Al3AgBa2 (Cm) by r²SCAN → electrons per atom (filled shells, Ba 5p) 6.0, band centre from the Fermi level (filled shells, Ba 5p) -14.01 eV, electrons per atom (filled shells, Ag 4d) 9.8, band centre from the Fermi level (filled shells, Ag 4d) -5.15 eV, electrons per atom (filled shells, Al 3p) 2.7, band centre from the Fermi level (filled shells, Al 3p) -2.05 eV
AgZr2 (I4/mmm) by r²SCAN → absorption of a small sphere in water (400 to 700 nm) 13 μm²/μm³, absorption of a small sphere in water (700 to 1350 nm) 4.2 μm²/μm³
ordered TlBr0.5Cl0.5 (Fm-3m) by r²SCAN+rVV10 shifted to the HSE06 gap → direct absorption at 589 nm 0.00 per μm, efficiency of an ideal solar cell 0.5 μm thick by direct absorption 11.2 %
SnGa6Ag (P-1) by r²SCAN → elastic constant (C11) 74.0 GPa, elastic constant (C12) 55.0 GPa, elastic constant (C13) 52.6 GPa, elastic constant (C22) 72.3 GPa, elastic constant (C23) 43.5 GPa, elastic constant (C33) 103 GPa
SnGa5Mg6 (Cmmm) by r²SCAN → elastic constant (C44) 17.3 GPa, elastic constant (C55) 19.6 GPa, elastic constant (C66) 24.4 GPa
Ga3RuCa3 (C2/m) by r²SCAN (remark: metallic, and in good metals electrons carry most of the heat) → bulk over shear modulus 1.88, longitudinal sound speed 4.35 km/s, transverse sound speed 2.43 km/s, mean sound speed 2.70 km/s, Debye temperature 281 K, minimum lattice thermal conductivity 0.62 W/(m K)
B2 RhY (Pm-3m) by r²SCAN → permittivity at 633 nm (ε1) -5.1, permittivity at 633 nm (ε2) 8.9
La2NiIrGa (P4/nmm) by r²SCAN → reflectance (450 nm) 49 %, reflectance (550 nm) 52 %, reflectance (633 nm) 56 %, reflectance (650 nm) 57 %